Simulation summary

- monoclinic La4CuO7 (C2/m, #12), at a temperature of 600 K: r²SCAN frequency below which heat is carried (50%) 54 cm-1, frequency below which heat is carried (90%) 236 cm-1
- tetragonal Th2AlH4 (I4/mcm, #140), conduction electrons: HSE06+SOC Seebeck coefficient at 900 K (doping 1e+18 per cm³) 7 μV/K, Seebeck coefficient at 900 K (doping 1e+19 per cm³) 7 μV/K, Seebeck coefficient at 900 K (doping 1e+20 per cm³) 7 μV/K, Seebeck coefficient at 900 K (doping 1e+21 per cm³) 4 μV/K
- orthorhombic CsTmZnTe3 (Cmcm, #63): r2SCAN+rVV10 highest phonon frequency 200 cm-1, highest longitudinal phonon frequency at gamma 200 cm-1, mean phonon frequency 96 cm-1, Debye temperature of the mean phonon frequency 185 K, widest phonon gap 0 cm-1, zero point energy 17.9 meV/atom
- monoclinic BaV4O8 (C2/m, #12): r2SCAN+U (remark: has imaginary modes) most imaginary phonon frequency -213 cm-1, highest phonon frequency 688 cm-1, highest longitudinal phonon frequency at gamma 685 cm-1